First-principles data

Q: What does DFT-r2SCAN give for SrC6F (#187)?
A: The mean atomic volume is 11 A^3/atom.

Task: estimate the DFT-r2SCAN result for rock salt iron mononitride.
Answer: shear modulus G 117 GPa and Young's modulus E 299 GPa